First-principles data

1. SrAg<sub>2</sub>Al<sub>5</sub> (No. 71), Au incorporated on the Ag sublattice, 1 in 8: PET-OMat-S (machine-learned potential) substitution energy -1.05 eV
2. WTi2SiC4 (Pm): HSE06 volume 12.2 Å³/atom
3. Zr<sub>5</sub>Pb<sub>3</sub>Sb (No. 193): r²SCAN lattice constant a 8.907 Å, lattice constant c 6.055 Å
4. Mg<sub>3</sub>TiRh<sub>4</sub> (No. 123), Pt incorporated on the Rh sublattice, 1 in 16: PBEsol substitution energy -0.80 eV